A Cl atom (in ClMoO2; bonded to Mo; accepting an H bond from O) of the adsorbed product of the step O-H* + MoO2Cl2 → O-MoO2Cl* + HCl on OH/H$_{2}$O-terminated GaN(0001) (3:1, one adsorbate on each top Ga atom) (surface coverage 0.95 nm⁻²) was studied in r2SCAN ΔSCF on r2SCAN+rVV10 geometries (remark: its lab check passed, but had no case like this; the slab has an unscreened polarization field; the surface is metastable, as it has a lower form; the slab's own field lowers the top's lines by roughly 0.2 eV against the substrate's; the product may have lower forms), where its core-level Cl 2p3/2 binding energy (from the vacuum level of the adsorbate-free surface, calibrated to one measured line) equals 203.02 eV. A C atom (bonded to 2 H, C and P; one of 3 alike) of gaseous triethylphosphine (PEt3) (isolated molecule) was studied in RPBE ΔSCF on r2SCAN+rVV10 geometries, where its core-level C 1s binding energy (from the vacuum level, calibrated to one measured line) equals 290.08 eV and its core-level C 1s binding-energy shift (relative to C bonded to 4 H in gaseous CH4) equals -0.76 eV.